DFT results

Compound; Case; Method; Remark; Result
B(OH)2-OSi(OH)3 + HCl reaction in water (B–O cleavage, borosilicate glass cluster model); associative mechanism, 3 additional explicit waters, preformed etchant complex at 1 mol/L; ωB97M-V/SMD//B3LYP-D4; this method missed its lab check; "overall free-energy barrier ΔG‡ (25 °C, largest climb from the reactants or any earlier minimum) 91.3 kJ mol⁻¹; log10 of the per-bond transition state theory rate in s⁻¹ at 25 °C with 1 M preformed etchant complex -3.2"
the aqueous cleavage of the B-N bond of B(OH)2-NHB(NH2)2 (a cluster model of boron nitride) by OH⁻; 3 further explicit waters, etchant at 1 mol/L, associative path; DLPNO-CCSD(T)/CBS//B3LYP-D4 plus ωB97M-V/SMD solvation; this method missed its lab check; "overall free-energy barrier ΔG‡ (25 °C, largest climb from the reactants or any earlier minimum) 68.4 kJ mol⁻¹; base-10 logarithm of the per-bond Eyring rate in s⁻¹ at 25 °C and an etchant concentration of 1 mol L⁻¹ 0.8"
aqueous Ga(OH)2(H2O)-AsH2 + OH⁻ reaction (Ga–As cleavage, GaAs cluster model); extra explicit H2O: 3, etchant: 1 mol/L, reaction type: hydrolysis; r2SCAN-D4/SMD//B3LYP-D4; "this method missed its lab check; the metal has fewer neighbors than in many solids, so may react far more easily than its film; the metal may hold too few waters; ωB97M-V's barriers on metals are below measured ones"; "overall free-energy barrier ΔG‡ (25 °C, largest climb from the reactants or any earlier minimum) 80.9 kJ mol⁻¹; base-10 logarithm of the per-bond Eyring rate in s⁻¹ at 25 °C and an etchant concentration of 1 mol L⁻¹ -1.4"
aqueous GaCl2(H2O)-PH2 + H3PO4 reaction (Ga–P cleavage, GaP cluster model); alternative path (not the lowest found) with the incoming ligand adding to the metal first, 3 extra explicit waters, 1 M etchant; ωB97M-V/C-PCM//B3LYP-D4; "this method missed its lab check; the metal has fewer neighbors than in many solids, so may react far more easily than its film; the metal may hold too few waters; ωB97M-V's barriers on metals are below measured ones"; overall free-energy barrier ΔG‡ (25 °C, largest climb from the reactants or any earlier minimum) 52.6 kJ mol⁻¹
aqueous oxidation of the Si-As bond of Si(OH)3-AsH2 (a cluster model of arsenic-doped silicon) by peracetic acid; 3 additional explicit waters, etchant concentration 1 mol L⁻¹, via a stepwise oxidation mechanism, not the lowest route located; ωB97M-V/SMD//B3LYP-D4; this method missed its lab check; overall free-energy barrier ΔG‡ (25 °C, largest climb from the reactants or any earlier minimum) 88.1 kJ mol⁻¹
reaction of SiH2(NH2)-NHSiH3 (H-rich nitride or polysilazane model cluster) with liquid water to break the Si–N bond; microsolvated by 3 additional waters, in pure water, associative channel; LC-ωPBE-D3(BJ)/SMD//B3LYP-D4; "this method missed its lab check; ωB97M-V's Si-N barriers are far below those from measured etch rates"; "overall free-energy barrier ΔG‡ (25 °C, largest climb from the reactants or any earlier minimum) 78.9 kJ mol⁻¹; log₁₀(k_TST/s⁻¹) per bond (pure H₂O, 25 °C) -1.0"
aqueous cleavage of the Si-H bond of Si(SiH3)3-H (a cluster model of silicon) by water (helped by ethylenediamine); 1 M etchant, 3 more waters treated explicitly, associative channel; ωB97M-V/SMD//B3LYP-D4; this method missed its lab check; "overall free-energy barrier ΔG‡ (25 °C, largest climb from the reactants or any earlier minimum) 90.5 kJ mol⁻¹; base-10 logarithm of the per-bond Eyring rate in s⁻¹ at 25 °C and an etchant concentration of 1 mol L⁻¹ -3.1; log10 of the dilute-limit bimolecular TST rate constant per bond in M⁻¹ s⁻¹ at 25 °C -3.1"
aqueous GeH(GeH3)(SiH3)-SiH3 + HF reaction (Ge–Si cleavage, SiGe cluster model); microsolvated by 3 additional H2O, c(etchant) = 1 mol/L, direct path without an adduct; ωB97M-V/C-PCM//B3LYP-D4; "this method missed its lab check; ωB97M-V's barriers for Ge and SiGe are far above those from measured etch rates"; "overall free-energy barrier ΔG‡ (25 °C, largest climb from the reactants or any earlier minimum) 191.8 kJ mol⁻¹; base-10 logarithm of the per-bond Eyring rate in s⁻¹ at 25 °C and an etchant concentration of 1 mol L⁻¹ -20.8"
wet-etch step in which aqueous OH⁻ and N(CH3)4⁺ together break the Si-O bond of the SiO2 model SiF3-OSiH3; associative mechanism, 3 additional explicit waters, preformed etchant complex at 1 mol/L; r2SCAN-D4/SMD//B3LYP-D4; this method missed its lab check; "overall free-energy barrier ΔG‡ (25 °C, largest climb from the reactants or any earlier minimum) 60.1 kJ mol⁻¹; log10 of the per-bond transition state theory rate in s⁻¹ at 25 °C with 1 M preformed etchant complex 2.3"
aqueous SiH2(OH)-Ge(GeH3)3 + HF reaction (Si–Ge cleavage, SiGe cluster model); 1 M etchant, 3 more waters treated explicitly, associative channel; r2SCAN-D4/SMD//B3LYP-D4; "this method missed its lab check; ωB97M-V's barriers for Ge and SiGe are far above those from measured etch rates"; "overall free-energy barrier ΔG‡ (25 °C, largest climb from the reactants or any earlier minimum) 49.2 kJ mol⁻¹; base-10 logarithm of the per-bond Eyring rate in s⁻¹ at 25 °C and an etchant concentration of 1 mol L⁻¹ 4.2"
aqueous Ge(SiH3)3-SiH3 + OH⁻ reaction (Ge–Si cleavage, SiGe cluster model); microsolvated by 3 additional H2O, c(etchant) = 1 mol/L, direct path without an adduct; r2SCAN-D4/SMD//B3LYP-D4; "this method missed its lab check; ωB97M-V's barriers for Ge and SiGe are far above those from measured etch rates"; "overall free-energy barrier ΔG‡ (25 °C, largest climb from the reactants or any earlier minimum) 123.7 kJ mol⁻¹; base-10 logarithm of the per-bond Eyring rate in s⁻¹ at 25 °C and an etchant concentration of 1 mol L⁻¹ -8.9"
the aqueous oxidation of the Si-Si bond of SiH2(OH)-SiH2BH3⁻ (a cluster model of boron-doped silicon) by H2O2; 3 further explicit waters, etchant at 1 mol/L, an alternative to the lowest path found, multistep oxidation; DLPNO-CCSD(T)/CBS//B3LYP-D4 plus ωB97M-V/SMD solvation; this method missed its lab check; overall free-energy barrier ΔG‡ (25 °C, largest climb from the reactants or any earlier minimum) 120.8 kJ mol⁻¹
aqueous cleavage of the B-N bond of B(OH)2-NHB(NH2)2 (a cluster model of boron nitride) by water (helped by H3PO4); 1 M etchant, 3 more waters treated explicitly, associative channel; LC-ωPBE-D3(BJ)/SMD//B3LYP-D4; this method missed its lab check; "overall free-energy barrier ΔG‡ (25 °C, largest climb from the reactants or any earlier minimum) 43.1 kJ mol⁻¹; base-10 logarithm of the per-bond Eyring rate in s⁻¹ at 25 °C and an etchant concentration of 1 mol L⁻¹ 5.2"
Si–O bond cleavage in SiF3-OAs(OH)2 (a cluster model of As-doped oxide) by aqueous H3PO4; plus 3 explicit H2O, etchant conc. 1 M, proceeding associatively on a path other than the lowest found; ωB97M-V/C-PCM//B3LYP-D4; this method missed its lab check; overall free-energy barrier ΔG‡ (25 °C, largest climb from the reactants or any earlier minimum) 78.5 kJ mol⁻¹
the aqueous cleavage of the Si-N bond of Si(NHSiH3)2(OH)-NHSiH3 (a cluster model of silicon nitride) by water; 3 further explicit waters, in pure water, an alternative to the lowest path found, associative path; LC-ωPBE-D3(BJ)/SMD//B3LYP-D4; "this method missed its lab check; ωB97M-V's Si-N barriers are far below those from measured etch rates"; overall free-energy barrier ΔG‡ (25 °C, largest climb from the reactants or any earlier minimum) 105.4 kJ mol⁻¹
aqueous-phase Si–N bond cleavage by H2O, assisted by H3PO4, at the Si(NH2)2-NH linkage of the ring Si(NH2)2NH(SiH2NH)2 (cluster model of silicon nitride); 1 M etchant, 3 more waters treated explicitly, associative channel; ωB97M-V/C-PCM//B3LYP-D4; "this method missed its lab check; another path, with a much lower barrier, may be taken instead; ωB97M-V's Si-N barriers are far below those from measured etch rates"; "overall free-energy barrier ΔG‡ (25 °C, largest climb from the reactants or any earlier minimum) 53.5 kJ mol⁻¹; base-10 logarithm of the per-bond Eyring rate in s⁻¹ at 25 °C and an etchant concentration of 1 mol L⁻¹ 3.4"
aqueous cleavage of the Sn-O bond of Sn(OH)3-OZn(OH)(H2O)2 (a cluster model of an oxide of In, Ga, Zn or Sn, such as IGZO or ITO) by HF2⁻; 3 additional explicit waters, etchant concentration 1 mol/L, via initial coordination of the entering group to the metal; r2SCAN-D4/SMD//B3LYP-D4; "this method missed its lab check; the metal has fewer neighbors than in many solids, so may react far more easily than its film; the metal may hold too few waters; ωB97M-V's barriers on metals are below measured ones; forms with a further bridge, which can be much lower, were left out"; "Gibbs free energy barrier at 25 °C (largest rise from the reactants or any preceding minimum, including off-path minima) 65.0 kJ mol⁻¹; base-10 logarithm of the per-bond Eyring rate in s⁻¹ at 25 °C and an etchant concentration of 1 mol L⁻¹ 1.4"
aqueous cleavage of the Si-Cl bond of Si(OSiH3)2(OH)-Cl (a cluster model of SiO2 with leftover Cl) by F⁻; extra explicit waters: 3, etchant: 1 M, mechanism: direct (no adduct), path: alternative to the lowest found; DLPNO-CCSD(T)/CBS//B3LYP-D4 plus ωB97M-V/SMD solvation; this method missed its lab check; overall free-energy barrier ΔG‡ (25 °C, largest climb from the reactants or any earlier minimum) 45.9 kJ mol⁻¹
aqueous reaction of water with the SiO2 model cluster Si(OSiH3)3-OSiH3 that breaks the Si–O bond; microsolvated by 3 additional waters, in pure water, associative channel; ωB97M-V/C-PCM//B3LYP-D4; this method missed its lab check; "overall free-energy barrier ΔG‡ (25 °C, largest climb from the reactants or any earlier minimum) 97.5 kJ mol⁻¹; log₁₀(k_TST/s⁻¹) per bond (pure H₂O, 25 °C) -4.3"
aqueous cleavage of the Ga-N bond of [Ga(OH)3-NH2]⁻ (a cluster model of GaN in an alkali) by F⁻; 3 additional explicit waters, etchant concentration 1 mol/L, via initial coordination of the entering group to the metal; DLPNO-CCSD(T)/CBS//B3LYP-D4 plus ωB97M-V/SMD solvation; "this method missed its lab check; continuum solvation is poor at so high a charge; the metal has fewer neighbors than in many solids, so may react far more easily than its film; the metal may hold too few waters; ωB97M-V's barriers on metals are below measured ones"; "overall free-energy barrier ΔG‡ (25 °C, largest climb from the reactants or any earlier minimum) 58.8 kJ mol⁻¹; base-10 logarithm of the per-bond Eyring rate in s⁻¹ at 25 °C and an etchant concentration of 1 mol L⁻¹ 2.5"
the aqueous cleavage of the Zr-O bond of Zr(OH)3-OSi(OH)3 (a cluster model of a silicate of Zr) by HF; 3 further explicit waters, etchant at 1 mol/L, a path on which the metal first binds the new group; r2SCAN-D4/SMD//B3LYP-D4; "this method missed its lab check; the metal has fewer neighbors than in many solids, so may react far more easily than its film; the metal may hold too few waters; ωB97M-V's barriers on metals are below measured ones; forms with a further bridge, which can be much lower, were left out"; "overall free-energy barrier ΔG‡ (25 °C, largest climb from the reactants or any earlier minimum) 49.5 kJ mol⁻¹; base-10 logarithm of the per-bond Eyring rate in s⁻¹ at 25 °C and an etchant concentration of 1 mol L⁻¹ 4.1"
Si–O bond hydrolysis of the low-k SiCOH model cluster Si(CH3)3-OSiH3 in liquid water; pure water, 3 explicit water molecules added, direct reaction, no adduct formed; ωB97M-V/SMD//B3LYP-D4; this method missed its lab check; "overall free-energy barrier ΔG‡ (25 °C, largest climb from the reactants or any earlier minimum) 148.7 kJ mol⁻¹; log₁₀(k_TST/s⁻¹) per bond (pure H₂O, 25 °C) -13.3"
aqueous etch step in which water breaks the Ge-O bond of Ge(OH)3-OSiH3 (cluster model for SiGe oxide); 3 additional explicit water molecules, pure water, associative pathway, not the lowest one found; PBE0-D3(BJ)/SMD//B3LYP-D4; this method missed its lab check; overall free-energy barrier ΔG‡ (25 °C, largest climb from the reactants or any earlier minimum) 51.3 kJ mol⁻¹
aqueous cleavage of the Si-N bond of Si(NH2)2-NH in the ring Si(NH2)2NH(SiH2NH)2 (a cluster model of silicon nitride) by water; microsolvated by 3 additional waters, in pure water, associative channel; ωB97M-V/C-PCM//B3LYP-D4; "this method missed its lab check; ωB97M-V's Si-N barriers are far below those from measured etch rates"; "overall free-energy barrier ΔG‡ (25 °C, largest climb from the reactants or any earlier minimum) 81.9 kJ mol⁻¹; log₁₀(k_TST/s⁻¹) per bond (pure H₂O, 25 °C) -1.6"
aqueous-phase scission of the indium–oxygen bond in In(OH)2(H2O)-OIn(OH)2(H2O) (a molecular model for In2O3) by H2O2 (whose oxygen–oxygen bond stays intact); 3 additional explicit waters, etchant concentration 1 mol/L, via initial coordination of the entering group to the metal; LC-ωPBE-D3(BJ)/SMD//B3LYP-D4; "this method missed its lab check; the metal has fewer neighbors than in many solids, so may react far more easily than its film; the metal may hold too few waters; ωB97M-V's barriers on metals are below measured ones; forms with a further bridge, which can be much lower, were left out"; "overall free-energy barrier ΔG‡ (25 °C, largest climb from the reactants or any earlier minimum) 39.5 kJ mol⁻¹; base-10 logarithm of the per-bond Eyring rate in s⁻¹ at 25 °C and an etchant concentration of 1 mol L⁻¹ 5.9"
cleavage of the Ge–Si bond by aqueous F⁻ in the Ge(SiH3)(OH)2-SiH3 cluster model of SiGe; no further explicit waters, etchant at 1 mol/L, associative path; ωB97M-V/C-PCM//B3LYP-D4; "this method missed its lab check; with so few waters the separated reactants lie too high, so the etchant seems too reactive; ωB97M-V's barriers for Ge and SiGe are far above those from measured etch rates"; "overall free-energy barrier ΔG‡ (25 °C, largest climb from the reactants or any earlier minimum) 82.0 kJ mol⁻¹; base-10 logarithm of the per-bond Eyring rate in s⁻¹ at 25 °C and an etchant concentration of 1 mol L⁻¹ -1.6"
the aqueous oxidation of the Si-Si bond of SiH2F-SiH3 (a cluster model of silicon) by HO2⁻; 3 further explicit waters, etchant at 1 mol/L, an alternative to the lowest path found, multistep oxidation; PBE0-D3(BJ)/SMD//B3LYP-D4; "this method missed its lab check; rough, as a constrained structure stands in for a saddle"; overall free-energy barrier ΔG‡ (25 °C, largest climb from the reactants or any earlier minimum) 23.4 kJ mol⁻¹
the aqueous cleavage of the Ge-H bond of GeH(GeH3)2-H (a cluster model of germanium) by water; 4 further explicit waters, in pure water, direct path with no adduct; LC-ωPBE-D3(BJ)/SMD//B3LYP-D4; "this method missed its lab check; ωB97M-V's barriers for Ge and SiGe are far above those from measured etch rates"; "overall free-energy barrier ΔG‡ (25 °C, largest climb from the reactants or any earlier minimum) 189.7 kJ mol⁻¹; log₁₀(k_TST/s⁻¹) per bond (pure H₂O, 25 °C) -20.4"
aqueous-phase Si–N bond cleavage by H2O, assisted by H3PO4, at the Si(OH)2-NH linkage of the ring Si(OH)2NH(SiH2NH) (cluster model of silicon nitride); 1 M etchant, 3 more waters treated explicitly, associative channel; ωB97M-V/C-PCM//B3LYP-D4; "this method missed its lab check; ωB97M-V's Si-N barriers are far below those from measured etch rates"; "overall free-energy barrier ΔG‡ (25 °C, largest climb from the reactants or any earlier minimum) 17.6 kJ mol⁻¹; base-10 logarithm of the per-bond Eyring rate in s⁻¹ at 25 °C and an etchant concentration of 1 mol L⁻¹ 9.7"
breaking of the silicon–germanium bond of Si(OSiH3)2(GeH3)-GeH3, a cluster mimicking SiGe covered by its native oxide, by the HF2⁻ ion in water; 1 M etchant, 3 more waters treated explicitly, associative channel; LC-ωPBE-D3(BJ)/SMD//B3LYP-D4; "this method missed its lab check; ωB97M-V's barriers for Ge and SiGe are far above those from measured etch rates"; "overall free-energy barrier ΔG‡ (25 °C, largest climb from the reactants or any earlier minimum) 64.7 kJ mol⁻¹; base-10 logarithm of the per-bond Eyring rate in s⁻¹ at 25 °C and an etchant concentration of 1 mol L⁻¹ 1.5"
acidic hydrolysis of the SiC or SiCO cluster model Si(OH)3-CH(SiH3)2 at its Si–C bond by H3O⁺ in the aqueous phase; 3 additional explicit water molecules, 1 M etchant, dissociative pathway; r2SCAN-D4/SMD//B3LYP-D4; "this method missed its lab check; probably too high, as the hydronium must stay beside the bond"; "overall free-energy barrier ΔG‡ (25 °C, largest climb from the reactants or any earlier minimum) 161.4 kJ mol⁻¹; base-10 logarithm of the per-bond Eyring rate in s⁻¹ at 25 °C and an etchant concentration of 1 mol L⁻¹ -15.5"
HF-aided attack of water that breaks the Ge–Ge bond of the Ge cluster model GeH2(GeH3)-GeH3 in the aqueous phase; extra explicit waters: 3, etchant: 1 M, mechanism: direct (no adduct), path: alternative to the lowest found; PBE0-D3(BJ)/SMD//B3LYP-D4; "this method missed its lab check; rough, as a constrained structure stands in for a saddle; ωB97M-V's barriers for Ge and SiGe are far above those from measured etch rates"; overall free-energy barrier ΔG‡ (25 °C, largest climb from the reactants or any earlier minimum) 180.4 kJ mol⁻¹